Computed values

According to BEEF-vdW, Hf2Te in Cmcm has a calculated electronic band gap of 0.00 eV.
According to B1WC, GaCdZnLiSe4 in I-4 ((110) in-plane biaxial strain of +2.25%, no out-of-plane cell relaxation) has a calculated minimum vertical band gap of 2.208 eV.
According to r²SCAN+rVV10, Cs2LiMnH6 in P-3m1 has a heat of formation of -0.33 eV per atom.
According to PBEsol, Ru3IrDy2Si4 in C222 has a volume per atom of 16.2 A^3/atom.